| Crystal | Symmetry | System | Theory | Remark | Result | measured |
|---|---|---|---|---|---|---|
| ordered SnS₀.₅Se₀.₅ | #123 | -0.8% uniaxial strain along [100] | r2SCAN | - | atomic volume 25.8 Å³/atom | - |
| Al₂Co₂CuNi | #115 | - | SevenNet-0 (machine-learned potential) | - | formation energy from the elements 0.07 eV per atom | - |
| C₃Li₂Sn₂ | #160 | - | PBEsol | - | mean density of states in a window of roughly ±0.2 eV centred on E_F 0.326 states/eV per atom | - |
| Ge₂NiRu | #11 | -2.4% biaxial strain in the (001) plane | PBE | - | mean density of states in a window of roughly ±0.2 eV centred on E_F 0.380 states/eV per atom | - |
| PbTiO3 | Amm2 | - | PBEsol | without LO-TO splitting | ω_max(Γ) 577 cm^-1 | PbTiO3 (tetragonal, P4mm): highest zone-centre phonon = 794 cm⁻¹ (single crystal, A1(LO3) mode, Raman) |
| GePdPt₃Si₃ | #6 | -0.5% biaxial strain in the (100) plane | PBEsol | - | atomic volume 15.1 Å³/atom | - |
| CoMoNi | #107 | - | PBEsol | - | computed band gap 0.00 eV | - |
| Li₄O₄W | #87 | - | CHGNet 0.3.0 (machine-learned potential) | - | lowest zone-centre optic mode frequency (negative when imaginary) 111.3 cm^-1 | - |
| NbTe₄ | #124 | - | PET-OMAD-S (machine-learned potential) | - | shear modulus (VRH average) 28.66 GPa; Hill Young's modulus E_H 67.97 GPa; single-crystal elastic constant C11 95.37 GPa; single-crystal elastic constant C12 0.98 GPa; single-crystal elastic constant C13 13.63 GPa; single-crystal elastic constant C33 77.53 GPa | - |
| Al₁₀CuPt₄ | #139 | +1.2% uniaxial strain along [110] | PBE | - | ⟨ε_⊥⟩ -0.444 % | - |
| ordered In₀.₇₅Ga₀.₂₅P | #215 | -1.2% uniaxial strain along [110] | PBEsol | - | total energy per atom referenced to zero strain 1.098 meV per atom; axial stress under uniaxial loading (tensile positive) -1.194 GPa | - |
| Al₅In₂P₇ | #119 | - | SevenNet-l3i5 (machine-learned potential) | - | single-crystal elastic constant C44 48.84 GPa | - |